DFT results

Calculations on gaseous CoCl2(C2H4) (name: dichloro(ethylene)cobalt) with binary-encounter-Bethe (BEB) theory on Hartree-Fock orbitals with an ωB97M-V threshold (remark: not checked against measurements; Hartree-Fock's electronic state may differ from DFT's) yield an electron collisional ionisation rate coefficient in a Maxwellian plasma with kT_e = 2 eV of 2.6e-16 m³/s, an electron collisional ionisation rate coefficient in a Maxwellian plasma with kT_e = 3 eV of 2.4e-15 m³/s, an electron collisional ionisation rate coefficient in a Maxwellian plasma with kT_e = 5 eV of 1.7e-14 m³/s and an electron collisional ionisation rate coefficient in a Maxwellian plasma with kT_e = 10 eV of 9.3e-14 m³/s.
With transition-state theory on r²SCAN+rVV10, we obtain for one HCl molecule in a-SiO2 (bottleneck of one cell, ring = 8 Si + 8 O, d(bottleneck center–nearest atom) = 2.03 Å in the unperturbed host, guest–host d_min = 1.91 Å for H···O) (remark: not checked against measurements; a learned potential made the glass; may hold only below about 10^5 Pa; uncertain by an order of magnitude or more; a real film may be far more permeable) a common logarithm of that cell's permeation coefficient in mol/(m s Pa) for a dilute gas at 25 °C of -36.7.